[PBEsol ΔSCF on r²SCAN geometries] alpha-Al₂O₃ (No. 167), Cu–Ca complex (Cuᵢ–Ca_{Al}), charge 0, atom: Cu with 6 O at 2.01 to 2.13 Å and 2 Al at 2.17 to 2.29 Å, part of the defect (remark: such values missed their lab check, which had only other elements): core-level Cu 2p binding-energy shift (relative to Cu on Al's site at charge -2) = 2.37 eV
[PBEsol ΔSCF on r²SCAN geometries] baddeleyite-type HfO₂, Cu–Ca complex (Cuᵢ–Ca_{Hf}), charge -3, atom: Cu with 4 O at 1.97 to 2.42 Å, 4 Hf at 2.56 to 2.81 Å and 1 Ca at 2.58 Å, part of the defect (remark: such values missed their lab check, which had only other elements): core-level Cu 2p binding-energy shift (relative to Cu on Hf's site at charge -3) = 1.70 eV
[r²SCAN ΔSCF] Cu2O (Pn-3m), Cl on O's site next to interstitial H, charge -2, atom: Cu with 1 H at 1.76 Å, 1 O at 2.04 Å and 4 Cu at 2.45 to 2.64 Å, 1.4 Å from the defect (remark: such values missed their lab check, which had only other elements): core-level Cu 2p binding-energy shift (relative to the perfect crystal) = -0.96 eV, initial-state part of the Cu 2p shift (relative to the perfect crystal) = -1.04 eV, final-state (screening) part of the Cu 2p shift (relative to the perfect crystal) = 0.08 eV